Computed values

Crystal, Symmetry, Method, Average volume per atom [Å3/atom]
Sn5S8Se2, C2/m, r2SCAN+D3(BJ), 23.7